ZrTi2WC4 [C2/m] by HSE06 → calculated band gap Eg 0.00 eV